Simulation summary

ZnMgSe2 (No. 156), Cd on the Zn site (Cd_{Zn}), site fraction 1/9 by GGA-PBEsol => theoretical widest gap in the density of states around EF 1.539 eV, theoretical HOMO-LUMO energy gap ΔEHL 1.539 eV
Fe2RbAs2 (No. 139), (101) surface plane, t_film = 3.6 Å by GGA-PBE => magnetization M 0.87 μB/atom
BaPb3 (R-3m) by GGA-PBE (remark: doubtful: it includes the strain energy of another functional's geometry) => ΔHf -0.35 eV atom⁻¹ [experiment: formation enthalpy = -176 kJ/mol]
HfSnO4 (No. 65), (100) surface plane, t_film = 10.2 Å by r²SCAN => valence band maximum below the vacuum level 7.53 eV